Compound  Functional  log10 of the gate threshold voltage drift in mV  log10 of the gate leakage current density in A/cm²  log10 of the random telegraph noise in µV
fourfold F beside Y in HfO2, 2 nm on 1.4 nm of SiO2  VASP (PBEsol, Makov-Payne)  -0.703  -3.33  1.90